* GaAl3P2Sb2 (P-4m2): r²SCAN unit cell dimension a 4.118 Å, unit-cell parameter c 11.57 Å, ρ 3.861 g/cm^3, average nearest-neighbor distance ⟨d_NN⟩ 2.492 Å